HISS+SOC run on ordered In₀.₂₅Ga₀.₇₅P₀.₇₅Sb₀.₂₅ (No. 156), (11-20)-oriented surface, 4.0 Å thick finished: calculated band gap = 2.52 eV